DFT results

TiN (titanium mononitride) [Fm3̄m], relaxed [111] tensile loading at a fixed hydrostatic pressure of 8 GPa, with the pressurized crystal as the stress and strain reference; r²SCAN (remark: past the first instability in r2SCAN); distance between the Ti-N neighbours that the load stretches most (at 17.5% tensile strain): 2.184 Å